- Al3As6In4P (R3m, #160), substitutional Ti on the In site (Ti_{In}) (site 1 of 4), 1/12 substitution: DFT-PBEsol (remark: doubtful: it relaxed to a cell whose proportions differ from the given one's by over 8%) ΔE_sub 0.2 eV
- B6Y (Pm-3m, #221), substitutional N on the B site (N_{B}), 1/48 substitution: DFT-r2SCAN (remark: doubtful) ΔE_sub 2.7 eV